We ran DFT-r2SCAN on Cd3SSe2 [Cm] and found that its lattice constant a is 22.26 Å, its lattice constant b is 4.283 Å, its lattice constant c is 6.982 Å, its density is 5.262 g/cm³, its mean distance to the nearest neighbour is 2.594 Å and its β of the conventional cell is 90.02 °.